Computed values

triclinic Cu2PbTeO6 (P1, #1) by HSE => max abs(m) in Cu atomic spheres 0.74 μ_B
monoclinic InPd2Ge (P21/m, #11) by r²SCAN => width of the photon-energy range with hyperbolic dispersion 0.00 eV, mean ε2 over 800–2500 nm (interband only, no Drude term) 31
monoclinic C14H16MnN2O6 (P21/c, #14) by r²SCAN+rVV10 => bulk modulus B0 20 GPa
tetragonal YbCaK2P2 (P-4m2, #115) by r²SCAN+rVV10 shifted to the HSE06 gap => long-wavelength limit of the optical refractive index n∞ 2.37, high-frequency dielectric constant 5.62, n at 589 nm 2.60, long-wavelength birefringence 0.105, optical birefringence at 589 nm 0.223, direct absorption onset at α = 1 μm⁻¹ 1.66 eV
La5N4F (Immm) by r²SCAN => mean atoms-in-molecules (AIM) charge on La 1.65 e, mean atoms-in-molecules (AIM) charge on N -1.84 e, mean atoms-in-molecules (AIM) charge on F -0.89 e
monoclinic Ga5Ag5Mg2 (C2/m, #12) by r²SCAN => imaginary part of the interband dielectric function at 3 eV 8.4, imaginary part of the interband dielectric function at 5 eV 3.1
La2Ni3AgAs4 (P-4m2) by r²SCAN => atomic volume 18.1 Å³ per atom
hexagonal Al2Sc6Ba7O19 (P63/mmc, #194) by r²SCAN => distance between the nearest aluminum and oxygen atoms 1.73 Å, distance between the nearest scandium and oxygen atoms 2.06 Å, distance between the nearest barium and oxygen atoms 2.66 Å